Relaxed structures from a DFT study of the reaction O-GaCl2* + H → O-GaCl* + HCl (ligand's removal by a hydrogen atom; following O-H* + GaCl3 → O-GaCl2* + HCl; the grafted Ga is bonded to one O and one OH of the surface) on α-cristobalite SiO2(101) with 4.9 single silanols per nm²

They can include metastable forms and reference structures, such as a clean host or a free molecule. Learned potentials proposed many of the starting structures, and made any amorphous part.

A slab (Cl2GaH15O64Si32), relaxed in r2SCAN+rVV10 with the first 40 atoms held:
114
Lattice="12.8567 0 0 -2.0524 12.6918 0 0 0 22.5" pbc="T T F"
H 7.08 2.814 6
H 3.353 5.987 6
H -0.375 9.16 6
H 8.755 12.333 6
H 1.73 0.184 6.474
H 10.859 3.357 6.474
H 7.132 6.53 6.474
H 3.405 9.703 6.474
O 5.86 1.102 7.332
O 2.133 4.275 7.332
O 11.262 7.448 7.332
O 7.535 10.621 7.332
Si 6.589 2.542 7.355
Si 2.862 5.715 7.355
Si -0.866 8.888 7.355
Si 8.264 12.061 7.355
Si 2.254 0.295 7.843
O 9.267 0.518 7.774
Si 11.383 3.467 7.843
O 5.539 3.691 7.774
Si 7.656 6.64 7.843
O 1.812 6.864 7.774
Si 3.929 9.813 7.843
O 10.941 10.037 7.774
O 0 2.816 7.898
O 9.129 5.989 7.898
O 5.402 9.162 7.898
O 1.675 12.335 7.898
Si 5.232 0.017 8.345
O 2.383 1.84 8.29
Si 1.505 3.19 8.345
O 11.512 5.013 8.29
Si 10.634 6.363 8.345
O 7.785 8.186 8.29
Si 6.907 9.536 8.345
O 4.058 11.358 8.29
O 7.806 2.577 8.414
O 4.078 5.75 8.414
O 0.351 8.923 8.414
O 9.481 12.096 8.414
Si 1.644 8.063 8.847
Si 9.106 1.719 8.856
O 10.408 2.673 8.865
Si 5.377 4.896 8.859
O 6.683 5.846 8.863
O 2.954 9.014 8.866
Si 10.782 11.237 8.853
O -0.775 12.197 8.861
O 5.232 0.648 9.835
O 1.527 3.837 9.817
O 10.643 7.001 9.825
O 6.98 10.157 9.828
O 1.397 7.472 10.327
O 10.608 10.66 10.348
O 8.915 1.153 10.364
O 5.183 4.375 10.379
O 0.065 2.161 11.216
O 5.503 8.473 11.208
O 1.729 11.669 11.246
Si 4.556 0.394 11.279
Si 0.846 3.581 11.251
O 9.219 5.319 11.252
Si 9.986 6.75 11.273
Si 6.312 9.874 11.258
O 5.272 11.088 11.542
O -0.18 4.78 11.583
O 8.96 7.948 11.621
O 3.579 1.612 11.668
Si 9.394 1.347 11.902
Si 5.641 4.565 11.924
Si 1.897 7.664 11.851
Si 11.08 10.873 11.886
O 3.372 7.024 12.007
O 10.869 0.758 12.15
O -0.315 10.246 12.146
O 7.116 3.962 12.15
O 2.052 9.224 12.231
O -1.657 12.443 12.247
O 9.455 2.902 12.319
Si 4.879 7.489 12.334
O 5.752 0.37 12.39
Si 12.425 1.128 12.371
O 2.005 3.603 12.374
Si 8.667 4.31 12.401
O 5.732 6.12 12.379
O 11.154 6.775 12.388
O 7.419 9.891 12.428
Si 1.237 10.616 12.396
Si -0.4 5.891 12.746
Si 5.036 12.218 12.654
O 8.35 0.5 12.832
Si 3.322 2.764 12.788
O 0.882 6.876 12.832
Si 8.78 9.066 12.791
O 10.003 10.121 12.818
O 4.601 3.751 12.854
O 4.985 8.379 13.704
O -0.193 1.827 13.822
O 1.552 11.267 13.825
O 8.871 5.015 13.854
H 5.032 10.422 14.052
O 4.677 11.337 14.052
H 0.704 1.765 14.18
O 2.923 2.137 14.224
H 9.774 5.032 14.201
O -0.749 5.155 14.153
O 8.656 8.38 14.243
H -0.401 4.268 14.295
H 8.489 7.433 14.289
H 4.465 8.148 14.483
H 3.559 1.62 14.742
Ga 2.891 11.308 15.007
Cl 5.012 0.493 16.042
Cl 3.165 9.501 16.134

A slab (Cl2GaH15O64Si32), relaxed in r2SCAN+rVV10 with the first 40 atoms held:
114
Lattice="12.8567 0 0 -2.0524 12.6918 0 0 0 22.5" pbc="T T F"
H 7.08 2.814 6
H 3.353 5.987 6
H -0.375 9.16 6
H 8.755 12.333 6
H 1.73 0.184 6.474
H 10.859 3.357 6.474
H 7.132 6.53 6.474
H 3.405 9.703 6.474
O 5.86 1.102 7.332
O 2.133 4.275 7.332
O 11.262 7.448 7.332
O 7.535 10.621 7.332
Si 6.589 2.542 7.355
Si 2.862 5.715 7.355
Si -0.866 8.888 7.355
Si 8.264 12.061 7.355
Si 2.254 0.295 7.843
O 9.267 0.518 7.774
Si 11.383 3.467 7.843
O 5.539 3.691 7.774
Si 7.656 6.64 7.843
O 1.812 6.864 7.774
Si 3.929 9.813 7.843
O 10.941 10.037 7.774
O 0 2.816 7.898
O 9.129 5.989 7.898
O 5.402 9.162 7.898
O 1.675 12.335 7.898
Si 5.232 0.017 8.345
O 2.383 1.84 8.29
Si 1.505 3.19 8.345
O 11.512 5.013 8.29
Si 10.634 6.363 8.345
O 7.785 8.186 8.29
Si 6.907 9.536 8.345
O 4.058 11.358 8.29
O 7.806 2.577 8.414
O 4.078 5.75 8.414
O 0.351 8.923 8.414
O 9.481 12.096 8.414
Si 9.105 1.718 8.856
O 10.407 2.674 8.866
Si 5.378 4.894 8.856
O 6.682 5.848 8.863
Si 1.649 8.065 8.852
O 2.953 9.02 8.862
Si 10.781 11.236 8.854
O -0.776 12.196 8.862
O 5.222 0.656 9.832
O 1.509 3.836 9.819
O 10.643 7 9.826
O 6.965 10.19 9.813
O 1.453 7.487 10.346
O 10.598 10.65 10.348
O 8.913 1.143 10.359
O 5.193 4.352 10.368
O 5.473 8.504 11.162
Si 6.267 9.912 11.227
Si 4.532 0.432 11.274
O 0.044 2.188 11.252
Si 0.829 3.606 11.259
O 9.209 5.332 11.263
Si 9.977 6.761 11.272
O 1.681 11.721 11.253
O 5.225 11.116 11.524
O 3.572 1.669 11.648
O -0.185 4.821 11.585
O 8.949 7.964 11.601
Si 9.383 1.34 11.9
Si 5.655 4.567 11.908
Si 1.924 7.719 11.879
Si 11.063 10.868 11.887
O 3.404 7.117 12.115
O 10.855 0.749 12.16
O 7.122 3.953 12.163
O 2.05 9.286 12.232
O -0.333 10.252 12.162
O -1.681 12.44 12.234
O 9.461 2.898 12.297
O 5.778 6.134 12.301
Si 4.944 7.511 12.341
O 5.727 0.406 12.385
Si 12.409 1.129 12.386
O 1.993 3.648 12.375
Si 8.674 4.304 12.405
O 11.138 6.807 12.397
O 7.391 9.947 12.385
Si 1.213 10.663 12.41
Si -0.397 5.939 12.743
Si 8.725 9.093 12.746
Si 4.998 12.237 12.652
O 8.328 0.505 12.828
Si 3.315 2.809 12.782
O 0.88 6.928 12.828
O 9.986 10.099 12.823
O 4.595 3.796 12.851
O 5.172 8.314 13.75
O 1.511 11.324 13.835
O -0.206 1.787 13.852
O 8.915 4.983 13.864
O 4.621 11.357 14.042
H 4.952 10.436 14.069
H 0.699 1.743 14.195
O 2.914 2.172 14.21
H 9.819 4.933 14.206
O -0.75 5.222 14.16
H 6.023 8.17 14.187
O 8.369 8.389 14.167
H -0.294 4.404 14.383
H 8.785 7.546 14.374
H 3.562 1.677 14.738
Ga 2.836 11.386 15.037
Cl 5.032 0.627 15.971
Cl 3.099 9.656 16.237

A slab (Cl2GaH15O64Si32), relaxed in r2SCAN+rVV10 with the first 40 atoms held:
114
Lattice="12.8567 0 0 -2.0524 12.6918 0 0 0 22.5" pbc="T T F"
H 7.08 2.814 6
H 3.353 5.987 6
H -0.375 9.16 6
H 8.755 12.333 6
H 1.73 0.184 6.474
H 10.859 3.357 6.474
H 7.132 6.53 6.474
H 3.405 9.703 6.474
O 5.86 1.102 7.332
O 2.133 4.275 7.332
O 11.262 7.448 7.332
O 7.535 10.621 7.332
Si 6.589 2.542 7.355
Si 2.862 5.715 7.355
Si -0.866 8.888 7.355
Si 8.264 12.061 7.355
Si 2.254 0.295 7.843
O 9.267 0.518 7.774
Si 11.383 3.467 7.843
O 5.539 3.691 7.774
Si 7.656 6.64 7.843
O 1.812 6.864 7.774
Si 3.929 9.813 7.843
O 10.941 10.037 7.774
O 0 2.816 7.898
O 9.129 5.989 7.898
O 5.402 9.162 7.898
O 1.675 12.335 7.898
Si 5.232 0.017 8.345
O 2.383 1.84 8.29
Si 1.505 3.19 8.345
O 11.512 5.013 8.29
Si 10.634 6.363 8.345
O 7.785 8.186 8.29
Si 6.907 9.536 8.345
O 4.058 11.358 8.29
O 7.806 2.577 8.414
O 4.078 5.75 8.414
O 0.351 8.923 8.414
O 9.481 12.096 8.414
Si 10.775 11.239 8.849
Si 9.105 1.717 8.855
O 10.405 2.676 8.862
Si 5.377 4.893 8.853
O 6.679 5.849 8.866
Si 1.653 8.067 8.856
O 2.955 9.021 8.863
O -0.774 12.188 8.864
O 5.266 0.635 9.835
O 1.527 3.832 9.824
O 10.62 6.997 9.832
O 6.959 10.189 9.808
O 8.921 1.128 10.346
O 10.534 10.671 10.341
O 5.165 4.346 10.359
O 1.501 7.509 10.37
O 0.053 2.188 11.239
O 5.461 8.557 11.222
Si 6.256 9.983 11.23
Si 4.597 0.418 11.285
Si 0.853 3.597 11.267
O 9.194 5.354 11.308
Si 9.974 6.77 11.294
O 1.673 11.743 11.258
O 5.226 11.181 11.504
O 3.626 1.672 11.59
O -0.145 4.821 11.598
O 8.954 7.98 11.639
Si 9.377 1.34 11.888
Si 5.648 4.538 11.893
Si 1.917 7.754 11.919
Si 11.035 10.887 11.863
O -0.364 10.229 12.042
O 10.858 0.745 12.14
O 7.11 3.917 12.114
O 9.484 2.909 12.244
O 3.407 7.19 12.239
O -1.667 12.45 12.236
O 5.771 6.121 12.265
Si 4.967 7.501 12.33
O 2.02 9.322 12.284
O 5.734 0.374 12.432
Si 12.402 1.134 12.372
O 2.011 3.603 12.395
Si 8.654 4.283 12.409
O 11.159 6.805 12.391
O 7.401 9.99 12.365
Si 1.15 10.683 12.366
Si 8.725 9.133 12.749
O 8.326 0.55 12.825
Si 3.344 2.759 12.755
Si -0.386 5.933 12.756
O 0.879 6.943 12.847
O 9.987 10.134 12.844
Si 5.025 12.209 12.756
O 4.585 3.797 12.857
O -0.22 1.809 13.836
O 5.384 8.209 13.817
O 1.302 11.402 13.815
O 8.778 4.886 13.902
H 6.321 8.028 14.057
O 8.387 8.369 14.147
O 4.862 11.365 14.099
H 0.683 1.764 14.179
O 3.007 2.006 14.156
H 9.651 5.102 14.246
O -0.711 5.21 14.171
H 3.382 1.127 14.291
H -0.407 4.305 14.301
H 1.688 10.867 14.524
H 8.27 8.889 14.952
Ga 4.853 9.813 14.966
Cl 2.897 9.222 15.623
Cl 6.452 9.641 16.391

A slab (Cl2GaH15O64Si32), relaxed in r2SCAN+rVV10 with the first 40 atoms held:
114
Lattice="12.8567 0 0 -2.0524 12.6918 0 0 0 22.5" pbc="T T F"
H 7.08 2.814 6
H 3.353 5.987 6
H -0.375 9.16 6
H 8.755 12.333 6
H 1.73 0.184 6.474
H 10.859 3.357 6.474
H 7.132 6.53 6.474
H 3.405 9.703 6.474
O 5.86 1.102 7.332
O 2.133 4.275 7.332
O 11.262 7.448 7.332
O 7.535 10.621 7.332
Si 6.589 2.542 7.355
Si 2.862 5.715 7.355
Si -0.866 8.888 7.355
Si 8.264 12.061 7.355
Si 2.254 0.294 7.843
O 9.266 0.518 7.774
Si 11.383 3.467 7.843
O 5.539 3.691 7.774
Si 7.656 6.64 7.843
O 1.812 6.864 7.774
Si 3.929 9.813 7.843
O 10.942 10.037 7.774
O 0 2.816 7.898
O 9.129 5.989 7.898
O 5.402 9.162 7.898
O 1.675 12.335 7.898
Si 5.232 0.017 8.345
O 2.383 1.84 8.29
Si 1.505 3.19 8.345
O 11.512 5.013 8.29
Si 10.634 6.363 8.345
O 7.785 8.186 8.29
Si 6.907 9.536 8.345
O 4.058 11.358 8.29
O 7.806 2.577 8.414
O 4.078 5.75 8.414
O 0.351 8.923 8.414
O 9.48 12.096 8.414
Si 1.645 8.064 8.847
Si 9.106 1.719 8.856
O 10.408 2.673 8.865
Si 5.377 4.896 8.859
O 6.682 5.847 8.864
O 2.954 9.014 8.866
Si 10.782 11.238 8.852
O -0.775 12.197 8.861
O 5.235 0.65 9.834
O 1.526 3.838 9.818
O 10.64 7.003 9.824
O 6.979 10.157 9.829
O 1.4 7.475 10.328
O 10.609 10.656 10.346
O 8.918 1.149 10.363
O 5.181 4.37 10.376
O 0.066 2.167 11.222
O 5.512 8.469 11.213
O 1.738 11.667 11.241
Si 4.56 0.394 11.278
Si 0.849 3.584 11.255
O 9.227 5.321 11.26
Si 9.989 6.754 11.276
Si 6.316 9.873 11.261
O -0.172 4.786 11.592
O 8.962 7.95 11.628
O 5.274 11.085 11.55
O 3.58 1.607 11.669
Si 9.402 1.345 11.899
Si 5.648 4.557 11.919
Si 1.906 7.666 11.85
Si 11.088 10.873 11.88
O 3.38 7.023 12.005
O 10.875 0.752 12.147
O 7.123 3.951 12.137
O -0.307 10.243 12.138
O 2.063 9.225 12.231
O -1.646 12.444 12.235
O 9.466 2.9 12.312
Si 4.888 7.48 12.335
O 5.756 0.372 12.389
Si 12.431 1.124 12.371
O 2.013 3.605 12.373
Si 8.671 4.304 12.401
O 5.741 6.111 12.373
O 11.163 6.784 12.385
O 7.426 9.894 12.429
Si 1.244 10.616 12.392
Si 5.04 12.222 12.656
O 8.357 0.502 12.831
Si 3.327 2.762 12.788
Si -0.393 5.901 12.75
O 0.892 6.882 12.835
Si 8.789 9.074 12.794
O 10.013 10.125 12.818
O 4.61 3.744 12.853
O 5.002 8.356 13.712
O -0.189 1.808 13.828
O 1.554 11.271 13.82
O 8.858 4.998 13.859
H 5.059 10.451 14.086
O 4.681 11.354 14.063
H 0.71 1.75 14.183
O 2.927 2.137 14.225
H 9.76 5.041 14.206
O -0.752 5.179 14.162
H -0.374 4.311 14.337
H 8.417 7.477 14.314
O 8.682 8.399 14.253
H 4.46 8.137 14.48
H 3.563 1.62 14.743
Ga 2.888 11.31 15.006
Cl 4.997 0.488 16.054
Cl 3.171 9.499 16.125

A slab (Cl2GaH15O64Si32), relaxed in r2SCAN+rVV10 with the first 40 atoms held:
114
Lattice="12.8567 0 0 -2.0524 12.6918 0 0 0 25" pbc="T T F"
H 7.08 2.814 6
H 3.353 5.987 6
H -0.375 9.16 6
H 8.755 12.333 6
H 1.73 0.184 6.474
H 10.859 3.357 6.474
H 7.132 6.53 6.474
H 3.405 9.703 6.474
O 5.86 1.102 7.332
O 2.133 4.275 7.332
O 11.262 7.448 7.332
O 7.535 10.621 7.332
Si 6.589 2.542 7.355
Si 2.862 5.715 7.355
Si -0.866 8.888 7.355
Si 8.264 12.061 7.355
Si 2.254 0.294 7.843
O 9.266 0.518 7.774
Si 11.383 3.467 7.843
O 5.539 3.691 7.774
Si 7.656 6.64 7.843
O 1.812 6.864 7.774
Si 3.929 9.813 7.843
O 10.942 10.037 7.774
O 0 2.816 7.898
O 9.129 5.989 7.898
O 5.402 9.162 7.898
O 1.675 12.335 7.898
Si 5.232 0.017 8.345
O 2.383 1.84 8.29
Si 1.505 3.19 8.345
O 11.512 5.013 8.29
Si 10.634 6.363 8.345
O 7.785 8.186 8.29
Si 6.907 9.536 8.345
O 4.058 11.358 8.29
O 7.806 2.577 8.414
O 4.078 5.75 8.414
O 0.351 8.923 8.414
O 9.48 12.096 8.414
Si 1.645 8.063 8.847
Si 9.106 1.719 8.856
O 10.408 2.673 8.866
Si 5.377 4.895 8.859
O 6.682 5.846 8.863
O 2.954 9.014 8.866
Si 10.782 11.237 8.853
O -0.776 12.197 8.861
O 5.234 0.651 9.834
O 1.526 3.838 9.818
O 10.64 7.002 9.825
O 6.979 10.158 9.829
O 1.4 7.473 10.328
O 10.609 10.656 10.346
O 8.917 1.151 10.363
O 5.181 4.371 10.377
O 0.068 2.166 11.222
O 5.513 8.468 11.211
O 1.737 11.667 11.241
Si 4.56 0.393 11.278
Si 0.85 3.583 11.255
O 9.228 5.319 11.259
Si 9.99 6.752 11.277
Si 6.316 9.872 11.261
O 5.273 11.083 11.55
O -0.173 4.784 11.592
O 8.963 7.948 11.628
O 3.58 1.607 11.67
Si 9.401 1.345 11.9
Si 5.647 4.557 11.92
Si 1.905 7.665 11.85
Si 11.088 10.872 11.881
O 3.38 7.022 12.005
O 10.876 0.753 12.145
O 7.123 3.951 12.136
O -0.307 10.243 12.139
O 2.063 9.224 12.23
O -1.647 12.443 12.236
O 9.465 2.899 12.315
Si 4.888 7.481 12.334
O 5.756 0.371 12.389
Si 12.431 1.124 12.371
O 2.012 3.604 12.374
Si 8.671 4.304 12.401
O 5.74 6.111 12.375
O 11.162 6.781 12.387
O 7.425 9.893 12.429
Si 1.244 10.615 12.392
Si 5.04 12.22 12.655
O 8.356 0.5 12.831
Si 3.327 2.762 12.789
Si -0.393 5.898 12.75
O 0.892 6.881 12.835
Si 8.789 9.071 12.793
O 10.012 10.123 12.818
O 4.61 3.743 12.854
O 5 8.361 13.709
O -0.19 1.81 13.828
O 1.554 11.268 13.82
O 8.858 5 13.858
H 5.055 10.446 14.08
O 4.681 11.351 14.061
H 0.708 1.75 14.185
O 2.928 2.136 14.225
H 9.758 5.036 14.208
O -0.746 5.175 14.162
H -0.372 4.303 14.331
H 8.425 7.471 14.311
O 8.679 8.397 14.252
H 4.462 8.141 14.48
H 3.562 1.62 14.745
Ga 2.888 11.307 15.007
Cl 4.997 0.485 16.056
Cl 3.17 9.495 16.123

A slab (ClGaH15O64Si32, net moment 1 μB), relaxed in r2SCAN+rVV10 with the first 40 atoms held:
113
Lattice="12.8567 0 0 -2.0524 12.6918 0 0 0 25" pbc="T T F"
H 7.08 2.814 6
H 3.353 5.987 6
H -0.375 9.16 6
H 8.755 12.333 6
H 1.73 0.184 6.474
H 10.859 3.357 6.474
H 7.132 6.53 6.474
H 3.405 9.703 6.474
O 5.86 1.102 7.332
O 2.133 4.275 7.332
O 11.262 7.448 7.332
O 7.535 10.621 7.332
Si 6.589 2.542 7.355
Si 2.862 5.715 7.355
Si -0.866 8.888 7.355
Si 8.264 12.061 7.355
Si 2.254 0.294 7.843
O 9.266 0.518 7.774
Si 11.383 3.467 7.843
O 5.539 3.691 7.774
Si 7.656 6.64 7.843
O 1.812 6.864 7.774
Si 3.929 9.813 7.843
O 10.942 10.037 7.774
O 0 2.816 7.898
O 9.129 5.989 7.898
O 5.402 9.162 7.898
O 1.675 12.335 7.898
Si 5.232 0.017 8.345
O 2.383 1.84 8.29
Si 1.505 3.19 8.345
O 11.512 5.013 8.29
Si 10.634 6.363 8.345
O 7.785 8.186 8.29
Si 6.907 9.536 8.345
O 4.058 11.358 8.29
O 7.806 2.577 8.414
O 4.078 5.75 8.414
O 0.351 8.923 8.414
O 9.48 12.096 8.414
Si 5.38 4.894 8.85
Si 9.104 1.719 8.85
O 10.409 2.672 8.864
O 6.682 5.848 8.865
Si 1.65 8.067 8.861
O 2.956 9.017 8.862
Si 10.773 11.237 8.852
O -0.776 12.189 8.866
O 5.28 0.635 9.835
O 1.533 3.795 9.843
O 10.67 7.006 9.822
O 6.927 10.179 9.822
O 8.896 1.147 10.344
O 10.515 10.672 10.34
O 5.198 4.326 10.353
O 1.459 7.526 10.374
O 9.258 5.296 11.215
O 5.502 8.489 11.233
O 1.781 11.628 11.225
Si 4.629 0.338 11.277
O 0.083 2.128 11.285
Si 0.874 3.538 11.288
Si 10.01 6.731 11.262
Si 6.275 9.913 11.268
O 3.608 1.555 11.616
O -0.128 4.749 11.635
O 8.965 7.907 11.611
O 5.249 11.105 11.627
Si 9.398 1.329 11.871
Si 5.701 4.532 11.879
Si 1.929 7.719 11.918
Si 11.049 10.814 11.861
O -0.334 10.181 11.953
O 10.862 0.679 12.06
O 7.173 3.925 12.112
O 3.408 7.109 12.131
O 9.546 2.89 12.268
O 5.777 6.086 12.292
O -1.683 12.368 12.305
O 5.76 0.359 12.433
Si 12.396 1.058 12.38
O 2.053 3.536 12.411
Si 8.726 4.276 12.363
O 11.172 6.752 12.387
Si 4.955 7.476 12.38
O 2.019 9.266 12.368
O 7.448 9.926 12.379
Si 1.161 10.643 12.373
Si 3.408 2.715 12.704
O 8.345 0.573 12.829
O 4.662 3.709 12.819
Si -0.37 5.89 12.763
Si 8.746 9.04 12.752
O 10.036 10.01 12.834
Si 5.06 12.22 12.793
O 0.901 6.88 12.85
O -0.241 1.775 13.828
O 8.938 4.977 13.819
O 5.156 8.18 13.836
O 1.187 11.387 13.78
O 3.196 1.941 14.166
H 9.838 4.942 14.172
O -0.728 5.167 14.18
H 6.062 8.197 14.176
O 8.375 8.327 14.167
O 4.913 11.53 14.246
H -0.399 4.272 14.314
H 8.724 7.443 14.325
H 4.775 10.577 14.277
H 0.028 1.207 14.567
H 2.447 2.244 14.699
Ga 1.417 12.642 15.043
Cl 1.534 0.282 16.115

A slab (ClGaH15O64Si32, net moment 1 μB), relaxed in r2SCAN+rVV10 with the first 40 atoms held:
113
Lattice="12.8567 0 0 -2.0524 12.6918 0 0 0 25" pbc="T T F"
H 7.08 2.814 6
H 3.353 5.987 6
H -0.375 9.16 6
H 8.755 12.333 6
H 1.73 0.184 6.474
H 10.859 3.357 6.474
H 7.132 6.53 6.474
H 3.405 9.703 6.474
O 5.86 1.102 7.332
O 2.133 4.275 7.332
O 11.262 7.448 7.332
O 7.535 10.621 7.332
Si 6.589 2.542 7.355
Si 2.862 5.715 7.355
Si -0.866 8.888 7.355
Si 8.264 12.061 7.355
Si 2.254 0.294 7.843
O 9.266 0.518 7.774
Si 11.383 3.467 7.843
O 5.539 3.691 7.774
Si 7.656 6.64 7.843
O 1.812 6.864 7.774
Si 3.929 9.813 7.843
O 10.942 10.037 7.774
O 0 2.816 7.898
O 9.129 5.989 7.898
O 5.402 9.162 7.898
O 1.675 12.335 7.898
Si 5.232 0.017 8.345
O 2.383 1.84 8.29
Si 1.505 3.19 8.345
O 11.512 5.013 8.29
Si 10.634 6.363 8.345
O 7.785 8.186 8.29
Si 6.907 9.536 8.345
O 4.058 11.358 8.29
O 7.806 2.577 8.414
O 4.078 5.75 8.414
O 0.351 8.923 8.414
O 9.48 12.096 8.414
Si 1.645 8.064 8.848
Si 9.107 1.72 8.856
O 10.408 2.675 8.865
Si 5.377 4.894 8.856
O 6.68 5.848 8.864
O 2.954 9.014 8.865
Si 10.782 11.237 8.853
O -0.775 12.196 8.862
O 5.234 0.649 9.835
O 1.527 3.845 9.813
O 10.651 7.008 9.822
O 6.963 10.146 9.835
O 1.403 7.478 10.332
O 10.6 10.659 10.347
O 8.927 1.158 10.365
O 5.184 4.352 10.368
O 0.085 2.161 11.218
Si 0.855 3.585 11.25
O 9.208 5.337 11.236
Si 4.568 0.396 11.285
Si 9.988 6.76 11.266
O 5.461 8.519 11.266
Si 6.303 9.903 11.277
O 1.751 11.665 11.255
O -0.179 4.779 11.586
O 8.966 7.96 11.613
O 5.294 11.136 11.565
O 3.576 1.608 11.667
Si 9.413 1.368 11.898
Si 5.652 4.542 11.909
Si 1.906 7.666 11.855
Si 11.088 10.869 11.881
O 3.378 7.017 12.011
O 7.13 3.943 12.135
O -0.306 10.237 12.121
O 10.883 0.768 12.151
O 2.059 9.221 12.249
O -1.648 12.438 12.244
O 9.495 2.928 12.296
O 5.749 6.102 12.344
O 5.761 0.399 12.395
Si 12.442 1.127 12.372
O 2.02 3.62 12.364
Si 8.675 4.317 12.383
O 11.152 6.773 12.388
Si 4.887 7.465 12.35
O 7.429 9.909 12.433
Si 1.242 10.617 12.401
Si -0.398 5.893 12.744
Si 5.049 12.262 12.686
O 8.361 0.557 12.841
Si 3.325 2.762 12.784
O 0.884 6.878 12.833
Si 8.784 9.073 12.785
O 10.016 10.115 12.823
O 4.615 3.74 12.852
O -0.169 1.821 13.825
O 8.877 5.027 13.837
O 5.014 8.253 13.781
O 1.522 11.28 13.832
O 4.729 11.423 14.102
H 0.736 1.774 14.167
O 2.907 2.147 14.218
H 9.777 5.013 14.19
O -0.746 5.163 14.155
O 8.627 8.365 14.228
H 5.153 10.551 14.157
H -0.39 4.279 14.301
H 8.594 7.402 14.25
H 4.974 7.732 14.587
H 3.53 1.614 14.742
Ga 2.812 11.263 15.107
Cl 4.917 0.556 16.058

A slab (ClGaH15O64Si32, net moment 1 μB), relaxed in r2SCAN+rVV10 with the first 40 atoms held:
113
Lattice="12.8567 0 0 -2.0524 12.6918 0 0 0 25" pbc="T T F"
H 7.08 2.814 6
H 3.353 5.987 6
H -0.375 9.16 6
H 8.755 12.333 6
H 1.73 0.184 6.474
H 10.859 3.357 6.474
H 7.132 6.53 6.474
H 3.405 9.703 6.474
O 5.86 1.102 7.332
O 2.133 4.275 7.332
O 11.262 7.448 7.332
O 7.535 10.621 7.332
Si 6.589 2.542 7.355
Si 2.862 5.715 7.355
Si -0.866 8.888 7.355
Si 8.264 12.061 7.355
Si 2.254 0.294 7.843
O 9.266 0.518 7.774
Si 11.383 3.467 7.843
O 5.539 3.691 7.774
Si 7.656 6.64 7.843
O 1.812 6.864 7.774
Si 3.929 9.813 7.843
O 10.942 10.037 7.774
O 0 2.816 7.898
O 9.129 5.989 7.898
O 5.402 9.162 7.898
O 1.675 12.335 7.898
Si 5.232 0.017 8.345
O 2.383 1.84 8.29
Si 1.505 3.19 8.345
O 11.512 5.013 8.29
Si 10.634 6.363 8.345
O 7.785 8.186 8.29
Si 6.907 9.536 8.345
O 4.058 11.358 8.29
O 7.806 2.577 8.414
O 4.078 5.75 8.414
O 0.351 8.923 8.414
O 9.48 12.096 8.414
Si 1.645 8.064 8.849
Si 9.107 1.72 8.856
O 10.408 2.675 8.865
Si 5.377 4.895 8.857
O 6.681 5.848 8.864
O 2.954 9.013 8.865
Si 10.782 11.237 8.853
O -0.776 12.196 8.862
O 5.232 0.649 9.835
O 1.527 3.844 9.814
O 10.651 7.008 9.822
O 6.965 10.148 9.834
O 1.401 7.478 10.331
O 10.602 10.659 10.348
O 8.925 1.157 10.365
O 5.187 4.357 10.371
O 0.08 2.163 11.219
Si 0.852 3.586 11.25
O 9.208 5.337 11.236
Si 4.565 0.398 11.285
Si 9.987 6.76 11.265
O 5.459 8.519 11.256
Si 6.3 9.903 11.274
O 1.745 11.669 11.254
O -0.18 4.781 11.583
O 8.965 7.961 11.61
O 5.289 11.136 11.559
O 3.577 1.613 11.664
Si 9.409 1.366 11.9
Si 5.65 4.548 11.913
Si 1.903 7.669 11.855
Si 11.086 10.87 11.882
O 3.377 7.022 12.011
O 7.128 3.951 12.145
O -0.309 10.24 12.128
O 10.88 0.768 12.153
O 2.056 9.225 12.246
O -1.652 12.439 12.244
O 9.489 2.927 12.296
Si 4.885 7.472 12.347
O 5.759 0.399 12.394
Si 12.438 1.129 12.373
O 2.016 3.62 12.366
Si 8.676 4.319 12.386
O 5.746 6.108 12.351
O 11.149 6.775 12.388
O 7.424 9.909 12.431
Si 1.241 10.621 12.405
Si -0.399 5.894 12.742
Si 5.045 12.258 12.684
O 8.358 0.552 12.841
Si 3.324 2.765 12.784
O 0.882 6.88 12.832
Si 8.778 9.073 12.782
O 10.012 10.115 12.822
O 4.611 3.746 12.853
O -0.172 1.823 13.825
O 8.89 5.028 13.839
O 5.011 8.271 13.773
O 1.529 11.283 13.832
H 5.134 10.531 14.138
O 4.722 11.411 14.094
H 0.733 1.774 14.168
O 2.908 2.145 14.217
H 9.792 5.009 14.187
O -0.751 5.162 14.153
H 8.624 7.4 14.25
O 8.61 8.362 14.223
H -0.389 4.281 14.301
H 5.039 7.753 14.58
H 3.533 1.613 14.738
Ga 2.82 11.261 15.109
Cl 4.942 0.564 16.04
